First-principles data

With r2SCAN, we obtain for CuBa₂O₂Cl (space group R-3m, #166) an avg. on-site spring constant k of Ba of 96 N/m, an avg. on-site spring constant k of Cu of 211 N/m, an avg. on-site spring constant k of O of 152 N/m and an avg. on-site spring constant k of Cl of 35 N/m.

Calculations on AlCr5S8 (space group F-43m) with r2SCAN yield an avg. on-site spring constant k of Al of 166 N/m, an avg. on-site spring constant k of Cr of 173 N/m and an avg. on-site spring constant k of S of 150 N/m.

Calculations on VFr₂Cl₆ (space group I4/mmm, #139) with r2SCAN+U+rVV10 yield an avg. on-site spring constant k of Fr of 33 N/m, an avg. on-site spring constant k of V of 214 N/m and an avg. on-site spring constant k of Cl of 72 N/m.

With r2SCAN+rVV10, we obtain for PdBaSe₂ (space group Cmcm, #63) an avg. on-site spring constant k of Ba of 54 N/m, an avg. on-site spring constant k of Pd of 156 N/m and an avg. on-site spring constant k of Se of 100 N/m.

Calculations on SnB4S7 (space group Pmn21) with r2SCAN yield an avg. on-site spring constant k of Sn of 68 N/m, an avg. on-site spring constant k of B of 240 N/m and an avg. on-site spring constant k of S of 220 N/m.

Calculations on Ca₃BCNCl₂ (space group Pnma, #62) with r2SCAN yield an avg. on-site spring constant k of Ca of 104 N/m, an avg. on-site spring constant k of B of 487 N/m, an avg. on-site spring constant k of C of 290 N/m, an avg. on-site spring constant k of N of 330 N/m and an avg. on-site spring constant k of Cl of 58 N/m.

Calculations on Gd₄Sr₃O₉ (space group R3, #146) with r2SCAN yield an avg. on-site spring constant k of Sr of 110 N/m, an avg. on-site spring constant k of Gd of 244 N/m and an avg. on-site spring constant k of O of 128 N/m.

With r2SCAN, we obtain for ScLaSi (space group I4/mmm, #139) an avg. on-site spring constant k of La of 82 N/m, an avg. on-site spring constant k of Sc of 81 N/m and an avg. on-site spring constant k of Si of 83 N/m.

With r2SCAN+U, we obtain for Ca2FeNbO6 (space group P21/c) an avg. on-site spring constant k of Ca of 120 N/m, an avg. on-site spring constant k of Fe of 230 N/m, an avg. on-site spring constant k of Nb of 456 N/m and an avg. on-site spring constant k of O of 185 N/m.

Calculations on CuPdAsO (space group P4/nmm, #129) with r2SCAN yield an avg. on-site spring constant k of Pd of 162 N/m, an avg. on-site spring constant k of Cu of 166 N/m, an avg. on-site spring constant k of As of 125 N/m and an avg. on-site spring constant k of O of 127 N/m.

Calculations on Mg₄Se₃S (space group Pm-3m, #221) with r2SCAN yield an avg. on-site spring constant k of Mg of 65 N/m, an avg. on-site spring constant k of Se of 101 N/m and an avg. on-site spring constant k of S of 75 N/m.

With r2SCAN, we obtain for Mn2TiS4 (space group Cm) an avg. on-site spring constant k of Mn of 78 N/m, an avg. on-site spring constant k of Ti of 116 N/m and an avg. on-site spring constant k of S of 113 N/m.

With r2SCAN, we obtain for Ir₂Ba₅O₁₀ (space group C222₁, #20) an avg. on-site spring constant k of Ba of 89 N/m, an avg. on-site spring constant k of Ir of 635 N/m and an avg. on-site spring constant k of O of 150 N/m.

Calculations on NiRb₂O₂ (space group I4/mmm, #139) with r2SCAN+U yield an avg. on-site spring constant k of Rb of 38 N/m, an avg. on-site spring constant k of Ni of 331 N/m and an avg. on-site spring constant k of O of 178 N/m.

Calculations on RhFeZnO₄ (space group Imma, #74) with r2SCAN+U yield an avg. on-site spring constant k of Zn of 157 N/m, an avg. on-site spring constant k of Fe of 226 N/m, an avg. on-site spring constant k of Rh of 506 N/m and an avg. on-site spring constant k of O of 224 N/m.

Calculations on AuPClF₃ (space group Pnma, #62) with r2SCAN+rVV10 yield an avg. on-site spring constant k of Au of 174 N/m, an avg. on-site spring constant k of P of 749 N/m, an avg. on-site spring constant k of Cl of 83 N/m and an avg. on-site spring constant k of F of 247 N/m.

Calculations on CrB-type tantalum monoboride with r2SCAN yield an avg. on-site spring constant k of Ta of 361 N/m and an avg. on-site spring constant k of B of 216 N/m.

With r2SCAN, we obtain for BaSiTeO₆ (space group P-31c, #163) an avg. on-site spring constant k of Ba of 96 N/m, an avg. on-site spring constant k of Si of 445 N/m, an avg. on-site spring constant k of Te of 804 N/m and an avg. on-site spring constant k of O of 270 N/m.

Calculations on ZrS₃ (zirconium trisulfide) (space group P2₁/m, #11) with r2SCAN+rVV10 yield an avg. on-site spring constant k of Zr of 238 N/m and an avg. on-site spring constant k of S of 153 N/m.

With r2SCAN+rVV10, we obtain for Tl₃SbS₃ (space group R3m, #160) an avg. on-site spring constant k of Tl of 32 N/m, an avg. on-site spring constant k of Sb of 166 N/m and an avg. on-site spring constant k of S of 79 N/m.

With r2SCAN, we obtain for CuLa₂P₂O (space group C2/m, #12) an avg. on-site spring constant k of La of 144 N/m, an avg. on-site spring constant k of Cu of 92 N/m, an avg. on-site spring constant k of P of 126 N/m and an avg. on-site spring constant k of O of 113 N/m.

Calculations on A7 phosphorus (space group R-3m, #166) with r2SCAN+rVV10 yield an avg. on-site spring constant k of P of 144 N/m.

With r2SCAN+rVV10, we obtain for Sr3CaS4 (space group Cmmm) an avg. on-site spring constant k of Sr of 94 N/m, an avg. on-site spring constant k of Ca of 73 N/m and an avg. on-site spring constant k of S of 85 N/m.

With r2SCAN+rVV10, we obtain for MoWSe₄ (space group P-6m2, #187) an avg. on-site spring constant k of W of 373 N/m, an avg. on-site spring constant k of Mo of 355 N/m and an avg. on-site spring constant k of Se of 197 N/m.